Calculations on MgCuGa2 in R3m, no. 160 with DFT-r2SCAN yield a spectral width of the hyperbolic regime of 0.00 eV and an absorptive part ε2 of the interband dielectric function averaged from 800 to 2500 nm of 28.
Calculations on Hf4NiPd in P4/mcc, no. 124 with DFT-r2SCAN yield a spectral width of the hyperbolic regime of 0.00 eV and an absorptive part ε2 of the interband dielectric function averaged from 800 to 2500 nm of 67.
With r2SCAN+rVV10, we obtain for Hg4Br in C2/m, no. 12 a spectral width of the hyperbolic regime of 0.09 eV and an absorptive part ε2 of the interband dielectric function averaged from 800 to 2500 nm of 6.3.
With DFT-r2SCAN, we obtain for PdCuGe in C2/m, no. 12 a spectral width of the hyperbolic regime of 0.00 eV and an absorptive part ε2 of the interband dielectric function averaged from 800 to 2500 nm of 44.